DFT results

SiO2(0001) (α-quartz) with a surface hydroxyl density of 9.7 nm⁻² in the form of geminal silanols, etch step (*O)SiF3 + HF(g) + NH3(g) → *OH + NH3(g) + SiF4(g) (HF breaking the last Si-O back bond, with NH3 as the proton's relay; once the site has reacted with 1 HF), 1.44 nm² surface cell / transition-state theory on HSE06-D3(BJ)//r2SCAN+rVV10 (remark: r2SCAN+rVV10 missed its lab check on barriers; a barrierless path may exist; a lower path may exist; the products lie above the transition state) / log10 of the rate constant of crossing the barrier in s⁻¹ (from an intermediate, 25 °C) -10.2 / log10 of the rate constant of crossing the barrier in s⁻¹ (from an intermediate, 250 °C) 0.2 / log10 of the rate constant of crossing the barrier in s⁻¹ (from an intermediate, 600 °C) 5.8